We ran HSE06 on Ba2ScNbO6 [Pmm2] and found that its calculated smallest valence-to-conduction band gap at the same k-point is 2.660 eV. When a 2D sheet of La2GeBr2 (ε_biax = +1.6% in plane) is calculated with HSE06@PBE, the electron affinity (EA) is 3.91 eV. We ran PBEsol on K2TaNbO6 [R3m] and found that its CBM effective mass is 0.46 m_e. We ran GW (G0W0 from PBE) on wurtzite AlP [P63mc] (+3% uniaxial strain along [1-100], other dimensions held) and found that its calculated smallest valence-to-conduction band gap at the same k-point is 2.914 eV. In experiments on unstrained AlP (zincblende, F-43m), the smallest direct gap is 3.63 eV (4 K, optical). When HfTi2TaSi8 [Pm] (at p = 6 GPa) is calculated with PBEsol, the average DOS within approximately ±0.4 eV of the Fermi level is 0.346 states/eV per atom. When MnGa4 [Im-3m] (-1% uniaxial strain along [110]) is calculated with CHGNet 0.3.0 (machine-learned potential), the atomic volume is 17.8 Å3/atom. When TiGa [P4/nmm] (on the lattice of TiAl) is calculated with WC, the average DOS within approximately ±0.2 eV of the Fermi level is 0.926 states/eV per atom and the mean carrier speed at the Fermi energy is 2.692 10⁵ m/s. When W2CrB2 [Pnnm] is calculated with PBE, the atomic volume is 10.7 Å3/atom. We ran AM05 on hexagonal diamond Sn [P63/mmc] (remark: doubtful) and found that its average DOS within approximately ±0.2 eV of the Fermi level is 0.042 states/eV per atom. When Mo3Sb2 [R-3m] (at p = 9 GPa) is calculated with PBE, the atomic volume is 18.6 Å3/atom. When V3Sb7 [Im-3m] is calculated with revTPSS (remark: doubtful: it includes the strain energy of another functional's geometry), the formation enthalpy is -0.08 eV/atom. When InSb3S6 [R3m] (+4.5% shear, axes [11-20] and [1-100]) is calculated with vdW-DF-C09, the calculated smallest valence-to-conduction band gap at the same k-point is 0.375 eV. We ran PBE on Ge2STe [Pm] (+1.6% biaxial strain in the (001) plane) and found that its atomic volume is 26.8 Å3/atom. We ran LDA on MnCoGe [P63/mmc] (+2% biaxial strain in the (0001) plane, other dimensions held) and found that its calculated band gap is 0.00 eV. When TaTiSi2 [Cmmm] is calculated with MACE-MPA-0 (machine-learned potential) (remark: without LO-TO splitting), the highest phonon wavenumber at q = 0 (without LO–TO splitting) is 355 cm-1. When ordered GaAs0.25Sb0.75 [P-43m] is calculated with PET-MAD-S 1.6 (machine-learned potential), the atomic volume is 27.3 Å3/atom.